DFT results

crystal & symmetry & case & functional & remark & result \\
\hline
Cu adatom (single) on Cu(100), top layer Cu_3Mg in composition & - & - & DFT (PBEsol) & not checked against measurements; the adatom is metastable, as it's lower once it enters or rearranges the surface; the added element's arrangement is assumed & surface migration energy by the hopping mechanism, easiest direction 0.598 eV; exchange diffusion barrier with a surface atom 0.392 eV \\
RuAl & Pm-3m & W on Ru's site at the top of the slip by [001] on (110) & DFT (r2SCAN) & this method probably overstates the magnetism & net atomic charge of W from Bader analysis, site nearest the fault plane -0.72 e; d$_{min}$(W–X) at the site nearest the fault plane, X = any neighboring atom 2.495 Å; QTAIM charge of W at a site remote from the fault -0.24 e; shortest bond length of W in the bulk-like region away from the fault 2.598 Å \\
dissociation of adsorbed N$_2$H$_4$ into 2 adsorbed NH$_2$ on Mo(110) & - & - & RPBE//rev-vdW-DF2 & not checked against measurements & reaction energy at infinite separation of the adsorbed species -2.57 eV \\
gaseous AlH3(AsH3) & - & name: (arsine)trihydridoaluminium & ωB97X-D3(BJ) & - & Al partial atomic charge (Hirshfeld) 0.24 e; Hirshfeld charge on each terminal H atom bonded to the central Al -0.18 e; Hirshfeld charge on the arsine ligand 0.29 e \\
bare Ru(0001) & - & H2 adsorbed on a full inhibitor layer of bis(dimethylamino)dimethylsilane (bound by SiMe2(NMe2)2 → SiC6H17N2* + ½ H2; 1.9 per nm²), 1.57 nm² cell, gas at 10 Pa & transition-state theory on r²SCAN+rVV10 & this method missed its lab check on layers' densities and losses; the reference surface relaxed to a lower form & base-10 logarithm of the equilibrium fractional coverage of the intact adsorbate at 250 °C, without reactions -8.7 \\
gas-phase dissociative electron attachment e⁻ + Si(nPr)F3 → SiF3 + nPr⁻ & - & - & r²SCAN-D4//ωB97X-D3(BJ) & not checked against measurements & thermochemical threshold at 0 K 4.07 eV \\
Si(001)-(2×1)-Cl surface with SB steps (rebonded) & - & reaction Ge2H6(g) + Cl* → GeH3* + GeH3Cl(g) (exchange with a surface group; the two bonds swap partners) at a surface Si atom that is rebonded to a step, 4.73 nm² cell & HSE06-D3(BJ)//r²SCAN+rVV10 with a ωB97M-V cluster correction & not checked against measurements; other bonds change too; the product isn't quite the equation's & E$_b$,rev referenced to the adsorbed products 0.91 eV \\
amorphous Al$_2$O$_3$ with 7.2 F atoms/nm² & - & F atom (bonded to Al of the surface; one of 2 alike) of reacted NF3 (split into NO (with O from the slab, with no bond to the surface) and 3 × F (on Al)), coverage 0.90 per nm² & HSE06 ΔSCF on r²SCAN+rVV10 geometries & its lab check passed, but had no case like this; one small patch, and a learned potential made the glass; the surface is metastable, as it has a lower form; other products may be lower; less sure, as electrons probably drifted into a level that the hole pulls down & F 1s core-electron binding energy (CEBE) from the adsorbate-free substrate's vacuum level on a scale anchored to one measured line 691.81 eV \\
clean TiN(100) & - & reaction MoO2Br2 → MoO2Br* + Br* at a full inhibitor layer of butanethiol (bound by BuSH → C4H9S* + ½ H2; 5.6 per nm²), less one molecule per cell,, 1.78 nm² cell & optB88-vdW//r²SCAN+rVV10 & not checked against measurements; from a constrained structure, not a true saddle; the inhibitors move aside, over an unknown barrier; the reference layer relaxed to a lower form; the top may be a constrained point on the way into the layer & E$_{TS}$ relative to the separated reactants -0.08 eV; ΔE‡ shift of the TS level by the inhibitor (inhibited − uninhibited, best site on each) 3.63 eV \\
Re segregated to the coincidence interface between Mo(110) and body-centered cubic Ta(110) & - & one solute atom per 0.63 nm², matched at 9:8 surface cells, rotated by 19.5°, Ta strained by 1.1% and 1.1% & RPBE & the same calculation in r2SCAN missed its lab check; an idealized interface, with no sites tried inside the Ta; an atom of the conductor has entered the other material & Rice-Wang change in work of separation per solute atom, solute on the Mo fracture surface (negative if embrittling) 0.28 eV \\
AlCl3 on an initially clean (110) surface of InP & - & adsorbed without dissociation, 0.68/nm² & HSE06-D3//r²SCAN+rVV10 & the same calculation in r2SCAN+rVV10 missed its lab check & ΔE$_{ads}$ relative to ½ Al$_2$Cl$_6$(g) -1.91 eV \\
cobalt impurity at the CSL Σ5 (310)[001] symmetric tilt boundary in fcc rhodium & - & one solute atom per 0.91 nm² & DFT (r2SCAN) & this method missed its lab check & segregation energy at the preferred site with respect to the substitutional position in bulk Rh (negative = exothermic) -0.13 eV \\
complex of TaClF$_4$ with Al(CH$_3$)$_2$F formed when TaF$_5$ and Al(CH$_3$)$_2$Cl exchange ligands in the gas phase & - & singlet & PW6B95-D3(BJ)//ωB97X-D3(BJ) & not checked against measurements & relative enthalpy ΔH at 298 K (isolated reactants taken as zero) -142.7 kJ/mol \\
a-InGaZnO$_4$ & - & O atom (bonded to 1 In and 3 Zn; to 1 Ga and 3 Zn without the defect; 3.41 Å from the defect) at interstitial H (charge -1; as a hydroxyl; nearest metals Ga at 2.2 Å, Zn at 2.3 Å, Ga at 2.7 Å, Ga at 2.7 Å and In at 3.0 Å) & DFT (r2SCAN) & not checked against measurements; a learned potential made the glass; metals trap two of the electrons, and in HSE06 such forms are almost never as stable as charge +1; without the cell's charged background, about 0.2 eV higher per unit of positive charge; with the core hole its sign may differ & ΔE$_B$(O 1s, initial state) with respect to the pristine-film O average -0.74 eV; initial-state contribution to the O 1s binding energy shift, referenced to the same atom with no defect present -1.34 eV \\
regular Si-Si bond near the Si$_4$O$_5$N$_2$/Si(001) interface & - & 0.1 Å into the amorphous Si4O5N2 from interface 2, total charge 0, reaction: among the atoms of Si-Si + H2O, a step that breaks Si-Si and O-H and forms Si-H, Si-O and Si-H & hybrid DFT (HSE06) & one path at one site in one model; a more direct path may be much lower; not checked against measurements & relative energy of the transition state (zero: separated neutral site and H$_2$O gas molecule) 2.50 eV \\
aqueous cleavage of the Ge-H bond of GeH(GeH3)2-H (a cluster model of germanium) by water (helped by HF) & - & 3 further explicit waters, etchant at 1 mol/L, direct path with no adduct & LC-ωPBE-D3(BJ)/SMD//B3LYP-D4 & this method missed its lab check; ωB97M-V's barriers for Ge and SiGe are far above those from measured etch rates & free energy of activation ΔG$_{act}$ (25 °C, max. rise from reactants or any prior minimum) 155.6 kJ/mol; log10 k (Eyring, per bond, k in s⁻¹, 25 °C, 1 M etchant) -14.5 \\
gas-phase negative ion formation via e⁻ + PCl$_5$ → PCl$_4$⁻ + Cl & - & - & PBE0-D3(BJ)//ωB97X-D3(BJ) & not checked against measurements & thermochemical threshold at 0 K -1.24 eV \\
Σ17 (530)[001] symmetric tilt grain boundary in C11b WSi2 & - & - & LAK + Landauer transport & the same calculation in r2SCAN missed its lab check on pure metals' clean boundaries; sensitive to the cell, as the crystal has few channels & ASR (area-specific resistance) 8.80 fΩ m²; average probability of electron reflection 53.2 %; Landauer conductance per unit area 0.06044 ×10¹⁵ S/m² \\
a-InGaZnO (In:Ga:Zn = 10:1:1) & - & O atom (bonded to 4 In at 2.14 to 2.28 Å), defect-free, quenched sample 4 & r²SCAN with semicore states & such values missed their lab check; a learned potential made the glass & oxygen-17 quadrupolar coupling C_Q -2.27 MHz \\
the reaction HfCl2* + H* → HfCl* + HCl* on Si-terminated HfSi(210) (axes b < c < a) & - & - & r²SCAN+rVV10//rev-vdW-DF2 & the same calculation in rev-vdW-DF2 missed its lab check; freeing the products takes more than this barrier; the saddle is mainly another motion than the bond's breaking; a reactant or product has no intact minimum & ΔE‡ from the separately adsorbed reactants 2.96 eV \\
amorphous In-Ga oxide (In:Ga = 1:2) & - & Ga atom (bonded to 4 O at 1.79 to 1.93 Å), defect-free, quenched sample 2 & DFT (r2SCAN) & such values missed their lab check; a learned potential made the glass & ⁷¹Ga C_Q 24.1 MHz; electric-field-gradient (EFG) asymmetry η 0.52 \\
gas-phase reaction W(OEt)6 + NH3 → W(NH2)(OEt)5 + EtOH & - & - & r²SCAN-D4//PBE0-D3(BJ) & not checked against measurements & heat of reaction at 298 K (ΔH, negative if exothermic) 53.1 kJ/mol \\
rutile TiO2 with 2 Sc for Ti and 1 O vacancy in 8 formula units & - & lowest arrangement found, (110) film clamped to the lattice of IrO2, space group Imm2, the ideal rutile cell's axes a ≤ b & r²SCAN+rVV10 & this method missed its lab check; for one orientation of the dopants; r2SCAN+rVV10 missed a lab check of how strain shifts anatase's soft mode; undoped rutile TiO2 comes out much too soft & wavenumber of the soft transverse optical phonon polarised along a 217 1/cm; soft-mode frequency along the b axis 217 1/cm; soft-mode frequency along the c axis 95 1/cm; a-axis soft-mode contribution normalized to the a-axis ionic dielectric constant 0.14; soft-mode dielectric strength normalised to the sum over all polar phonons (E ∥ b) 0.14; c-axis soft-mode contribution normalized to the c-axis ionic dielectric constant 0.26 \\
AlN & P6$_3$mc, no. 186 & ordered alloy formed by replacing 1 out of every 6 Al atoms with Sc, wurtzite structure, neutral Al5ScN6 cell of symmetry P31m, in shear on (10-10) along [-12-10], other stresses relaxed & DFT (r2SCAN) & - & strain energy at 1.4% shear strain 0.7 meV per atom; strain energy at 3.5% shear strain 4.4 meV per atom; strain energy at 7% shear strain 17.2 meV per atom; strain energy at 10.5% shear strain 37.7 meV per atom; strain energy at 14% shear strain 64.6 meV per atom; strain energy at 17.5% shear strain 96.3 meV per atom \\
oxygen vacancy in amorphous mixed Ga–Zn oxide, metal ratio Ga:Zn = 1:5 & - & 150-atom sample no. 7, Fermi level at the conduction band minimum, against ½O2 & DD-PBE0 & a learned potential made the glass; not checked against measurements; corrected for the glass's own relaxation & min. E$_f$ over sites (charge state +2) 3.38 eV \\
arsenic–zirconium neutral-atom pair in isolation & - & lowest electronic state found, head-on collision, by centre-of-mass energy & scalar-relativistic PBE0 & not checked against measurements & r$_{min}$ at 1 eV 1.830 Å; r$_{min}$ at 3 eV 1.761 Å; r$_{min}$ at 10 eV 1.610 Å; r$_{min}$ at 30 eV 1.391 Å; r$_{min}$ at 100 eV 1.110 Å; r$_{min}$ at 300 eV 0.853 Å \\
amorphous In-Ga-O with In:Ga = 3:1 & - & O vacancy (charge +1; the missing O was bonded to 2 In and 2 Ga; nearest metals Ga at 1.8 Å, Ga at 2.2 Å, In at 2.5 Å, In at 2.6 Å and In at 3.6 Å) & DFT (r2SCAN) & not checked against measurements; a learned potential made the glass; it may ionize in a larger cell; this form is never the stable one in HSE06 & overall ESR hyperfine broadening from In, Ga and H nuclei (standard deviation σ) 95.9 mT; standard deviation σ of the entire In, Ga and H hyperfine pattern in ESR after removing the nucleus with the largest contribution 33.4 mT; fractional spin participation ratio in a supercell of approximately 180 atoms 0.035 \\
Cl at an interstitial site in amorphous In-Ga oxide (In:Ga = 2:1 at. ratio) & - & at a site where it rests at charge -1 as a chloride ion, with Cl bonded to In at 2.51 Å, In at 2.53 Å, Fermi level at the conduction band minimum, against ½Cl2 & HISS & a learned potential made the glass; not checked against measurements; one site in one model & formation energy in charge state -1 -0.50 eV \\
gaseous TaCl3(acac) & - & name: (acetylacetonato)trichlorotantalum & ωB97M-V//ωB97X-D3(BJ) & not checked against measurements & IE_ad 6.14 eV \\
the gas-phase dissociative electron attachment e⁻ + ZrF2(OH)2 → ZrF(OH)2⁻ + F & - & - & B2GP-PLYP-D3(BJ)//ωB97X-D3(BJ) & not checked against measurements & thermochemical threshold at 0 K 6.19 eV \\
B-substituted 3C-SiC (F-43m) at a doping level of 1.8×10²¹ atoms/cm³ (3.7% of Si lattice positions) & - & periodic array of neutral dopants, at the undoped r2SCAN lattice, no spin-orbit coupling & TASK on r²SCAN geometries & not checked against measurements & host-core-aligned shift of the valence band maximum (VBM) with doping 0.192 eV; valence-band-edge spectral weight after doping 95 %; projection of the VBM state onto B 1.9 %; change in CBM energy due to doping, with the host atom cores as reference 0.154 eV; Bloch spectral weight of the CB edge 100 %; boron character of the conduction band edge 0.7 % \\
organosilicate glass (SiCOH) with one methyl group to each Si (modelled as Si22C22O33H66) & - & reaction Si-CH3 + HF → Si-F + CH4 of one molecule with one Si-CH3 bond, lowest found in a search over such bonds & r²SCAN+rVV10 & barely checked against measurements; the glass is a bond-switching model; probably about 0.2 eV too low, to judge by coupled cluster on molecules & transition-state energy relative to the gas-phase molecule and pristine glass 1.22 eV \\